formula	symmetry	functional	result
rhombohedral Y₂Fe₃Ni	R3̄m	r2SCAN meta-GGA	cell volume per atom 16 A^3/atom
Ni4Cu2GaAl	Pmm2	r2SCAN meta-GGA	crystallographic density Dx 8.43 g/cm3; cohesive energy 4.41 eV atom⁻¹; electronic density of states at the Fermi level N(EF) 0.416 per eV per atom